Q: What does r2SCAN+rVV10 give for Tl2AgTaS4 (space group C2/c)?
A: The bulk modulus B is 22 GPa.

Q: What does PBE give for ScCuAl (space group Cmcm)?
A: The bulk modulus B is 98 GPa.

Q: What does r2SCAN give for TlCa2AsTe4 (space group Cm)?
A: The bulk modulus B is 30 GPa.

Task: estimate the r2SCAN+rVV10 result for ThZrSb (thorium zirconium antimonide) (space group P4/nmm).
Answer: bulk modulus B 103 GPa

Q: What does r2SCAN give for Ta2VRe (space group Fm-3m) (no spin)?
A: The bulk modulus B is 249 GPa.

Task: estimate the r2SCAN+rVV10 result for NpB2O6 (space group C2).
Answer: bulk modulus B 54 GPa

Task: estimate the r2SCAN+rVV10 result for Rb3Cr5O10 (rubidium chromium oxide) (space group Cm).
Answer: bulk modulus B 103 GPa

Q: What does r2SCAN give for UB (space group R-3m)?
A: The bulk modulus B is 86 GPa.